At the RS-DDH+SOC level, MgBiSbF8 (space group Cm, #8) shows a theoretical band-gap energy of 6.62 eV.

According to HSE06 hybrid DFT, Hf4S5Te3 (space group P3m1, #156) (on the lattice of Ti4S5Te3) has a theoretical band-gap energy of 0.00 eV.